crystal, system, method, remark, "E(+2/0) − E_V, with E_V of amorphous Si3N4 [eV]"
O vacancy near the interface of a SiO2 layer on top of Si3N4, "2-coordinated site (all Si) in amorphous SiO2, 1.5 Å away from interface 1", r²SCAN, one site in one model; one charge is only metastable; includes a wider rearrangement of the stack; not converged with the cell's size; the same calculation in HSE06 missed its lab check, -0.62